Computed values

crystal  system  theory  remark  result
cubic Y₂O₃  F_O–Al_Y complex, charge -1, on the Y site with 6 O at 2.25 to 2.33 Å  r²SCAN  -  atoms-in-molecules (AIM) charge of one yttrium atom 3.6 Å from the defect's center 2.21 e; atoms-in-molecules (AIM) charge of one yttrium atom 3.7 Å from the defect's center 2.20 e; O Bader charge (mean of 2 atoms, 3.8 Å from defect centre) -1.47 e; atoms-in-molecules (AIM) charge of one oxygen atom 4.1 Å from the defect's center -1.47 e; atoms-in-molecules (AIM) charge of one yttrium atom 4.1 Å from the defect's center 2.11 e; atoms-in-molecules (AIM) charge of one yttrium atom 4.3 Å from the defect's center 2.09 e
an O vacancy near the interface of SiO2 on Si(110)  0.1 Å into the Si from interface 1, total charge 0, reaction: Si-Si + H2 → Si-H + H-Si  HSE06  one path at one site in one model; not checked against measurements  energy of the initial state with respect to the neutral site plus free H₂ 0.12 eV; transition-state energy relative to the isolated neutral site and gas-phase H₂ 2.33 eV; energy change from the isolated neutral site and gaseous H₂ to the final state -0.15 eV
Ga vacancy near the Al₂O₃/In₀.₅Ga₀.₅As(110) interface  1.0 Å into the In0.5Ga0.5As from interface 1, the upper (110) face of In0.5Ga0.5As against Al2O3, at a site bonded to 3 As + 1 O  HSE06  one site in one model; the defect moves or rebonds away from this site; includes a wider rearrangement of the stack; not converged with the cell's size; this method missed its lab check  effective Hubbard correlation energy U of the defect at charge +2 -0.13 eV; effective Hubbard correlation energy U of the defect at charge +1 0.89 eV; effective Hubbard correlation energy U of the defect at charge 0 -0.67 eV
zircon-type ZrSiO₄  v_O–La_Zr complex, charge +1, atom: Si with 4 O at 1.60 to 1.75 Å, 2.5 Å from the defect  r²SCAN ΔSCF  such values missed their lab check; the frozen core may make Si's shifts 10 to 20% too large  Si 2p BE shift vs. pristine crystal 0.71 eV; initial-state Si 2p binding-energy shift with respect to the pristine crystal 0.71 eV; screening contribution to the Si 2p binding-energy shift with respect to the pristine crystal 0.00 eV
amorphous In-Ga-Zn oxide (In:Ga:Zn = 1:1:4)  O atom (bonded to 1 In, 1 Ga and 1 Zn at 1.83 to 2.09 Å), defect-free, quenched sample 6  HSE06 on r²SCAN geometries  such values missed their lab check; a learned potential made the glass  C_Q (e²qQ/h) of ¹⁷O 5.68 MHz
interstitial C near the interface of SiO2 on the polar faces of 4H-SiC (model 3)  1.5 Å into the 4H-SiC from interface 1, the Si face, (0001), of 4H-SiC against SiO2, bonded to 2 C + 1 Si at charge +2, bonded to 1 C + 3 Si at charge -2  r²SCAN  one site in one model; shallow levels aren't counted; the defect moves or rebonds away from this site; its depth differs with its charge  trap charge state in equilibrium with E_F at E_v of 4H-SiC 2 e; equilibrium defect charge with E_F aligned to the bottom of the conduction band of 4H-SiC -1 e
one Zn atom on free-standing monolayer 1H-MoS2 with O in place of both S atoms of one column  where it lands  r²SCAN+rVV10  -  Q_B(Zn) 0.19 e; μ_Zn (Hirshfeld) 0.00 Bohr magnetons; total spin moment of the cell 0.0 Bohr magnetons; distance of closest approach between Zn and O atoms 2.33 Å
amorphous InGaZnO₄ with a surface OH density of 6.9 nm⁻²  band of the O-H stretch of hydrogen-bonded OH bonded to Ga and In (the lower in wavenumber of 2 such; one mode per cell) at the reacting site after the step O-H* + WF6 → O-WF5* + HF, 1.2 nm² cell  PBEsol  not checked against measurements; one small patch, and a learned potential made the glass; the product may have lower forms  out-of-plane IR intensity per cell 14 km/mol
GaAs  Ga_As–Ga_As complex, charge 0, spin 1, about Cs symmetry, nucleus: As with 4 Ga at 2.44 to 2.46 Å, 4.11 Å from the atom with the most spin, mean of 2 alike  DD-PBE0 on HSE06 geometries  the ground state is unsure  arsenic-75 quadrupolar coupling constant C_Q 14.8 MHz; atomic spin population (Voronoi partitioning) 0.038 electrons
bilayer of MoSiGeN4 (N-Ge-N-Mo-N-Si-N from the bottom) on MoSi2N4 midway between AbBcBbA BcCaCcB and AbBcBbA CaAbAaC stacking  sites lettered from the bottom, anions in capitals, strained to a common lattice  rev-vdW-DF2  not checked against measurements  stacking energy relative to AbBcBbA BcCaCcB 14.00 meV per unit cell; interlayer spacing d (between the facing atomic planes) 3.031 Å; Δφ (electrostatic potential in vacuum, above minus below) 578.6 mV
the product complex of the gas-phase ligand exchange HfCl4 + In(CH3)3 → Hf(CH3)Cl3 + In(CH3)2Cl  singlet  r²SCAN-D4//ωB97X-D3(BJ)  not checked against measurements  H − H(separated reactants) at 298 K -73.1 kJ/mol
bilayer of BiTeI (I-Bi-Te from the bottom) on BiTeI (Te-Bi-I from the bottom) sliding from AbC AbC to AbC BcA stacking  sites lettered from the bottom, anions in capitals  r²SCAN+rVV10  not checked against measurements  interlayer shear strength τ_s out of AbC AbC stacking 216 MPa
interstitial H near the interface of amorphous Al2O3 on bixbyite In2O3(001)  7.3 Å into the bixbyite In2O3 from interface 1, bonded to 1 O at charge +1, bonded to 2 In at charge -1, Fermi level at the VBM of bixbyite In2O3, against H2 molecules  r²SCAN  one site in one model; its depth differs with its charge; not checked against measurements  E^f (q = +1) -1.96 eV
SiO₂(101) surface in the α-cristobalite phase with a silanol number of 4.9 OH/nm² (single silanols)  etch step (*CH2)SiF(CH3)2 + HCl(g) → *CH3 + SiClF(CH3)2(g) (HCl breaking the last Si-C back bond), 1.63 nm² cell  r²SCAN+rVV10  -  Si-Cl distance at the transition state (a bond that the reaction forms) 2.50 Å; C-H distance at the transition state (a bond that the reaction forms) 1.26 Å; scissile Cl–H bond length in the transition structure 1.74 Å; scissile Si–C bond length in the transition structure 2.13 Å; lower bound on the imaginary frequency of the transition state 389 1/cm
amorphous gallium-zinc oxide (2:1 Ga:Zn)  O atom (bonded to 2 Ga and 1 Zn; 3.67 Å from the defect) at an O vacancy (charge +2; the missing O was bonded to 2 Ga and 1 Zn; nearest metals Zn at 2.2 Å, Ga at 2.9 Å, Ga at 3.4 Å, Ga at 3.4 Å and Zn at 3.4 Å)  LAK on r²SCAN geometries  such values missed their lab check; a learned potential made the glass; includes a lasting rearrangement of the glass  C_Q (e²qQ/h) of ¹⁷O 4.87 MHz
Mn-doped Σ7 (321)[1̄11] symmetric tilt grain boundary of bcc Mo  substituting for Mo, 5.38 solute atoms per nm²  r²SCAN + Landauer transport  this method missed its lab check on pure metals' clean boundaries; the solute changed the boundary's structure; the functionals differ widely on the added resistance; what a magnetic solute adds depends strongly on the functional; the functionals differ on the solute's moment; may not be converged  RA of the spin-up channel alone 2.00 fΩ m²; RA of the spin-down channel alone 1.96 fΩ m²